r²SCAN run on tetragonal GePt2SiTi2 (space group P-4m2), biaxially strained by +1.2% in the (001) plane finished: volume = 17 Å³/atom
r2SCAN+rVV10+SOC run on tetragonal At4Cl3FMg4 (space group I-42m) finished: enthalpy of formation = -1.4 eV per atom
r²SCAN run on orthorhombic Al3NbTi2 (space group Cmmm) finished: enthalpy of formation = -0.4 eV per atom
HSE06+D3 run on monoclinic Br2GeI (space group C2/m), P = 8 GPa finished: calculated minimum direct band gap = 2.851 eV
GGA-PBEsol run on trigonal CIn2OV4 (space group P-3m1) finished: K_0 = 151 GPa
LDA (VWN) run on cubic C4CrNb3 (space group Pm-3m), ε_biax = +2% in the (001) plane, all other strains zero finished: magnetic moment = 0.3 Bohr magnetons per atom
LDA run on Sr6AlFeO2 (space group Fm-3m), -1.5% uniaxial strain along [111] finished: magnetic moment = 0.2 Bohr magnetons per atom
MACE-MPA-0 (machine-learned potential) run on LiIn3Mn4Sn4 (space group I4mm) finished: modulus of rigidity (Hill average) = 17.65 GPa, aggregate Young's modulus Y (VRH) = 46.62 GPa, highest zone-center phonon frequency of the computed cell = 332.9 cm^-1, ν (Hill average) = 0.321, polycrystalline longitudinal elastic wave velocity v_l = 3.126 km/s, transverse acoustic velocity v_T in polycrystalline form = 1.606 km/s
GGA-PBEsol run on MgCd2BeSe4 (space group Pm), on the lattice of MgCd2BeS4 (remark: without LO-TO splitting) finished: maximum zone-center phonon frequency (no LO-TO splitting) = 562 cm^-1
MACE-MPA-0 (machine-learned potential) run on orthorhombic scandium disilicide (ScSi2) (space group Cmcm) finished: lowest Γ-point phonon frequency excluding acoustic modes (imaginary reported as negative) = 155.1 cm^-1
r²SCAN run on tetragonal Al2Mo5V (space group P-4m2) finished: enthalpy of formation = -0.3 eV per atom
mBEEF run on orthorhombic CdPb3Rh2 (space group Fmmm) finished: volume = 23 Å³/atom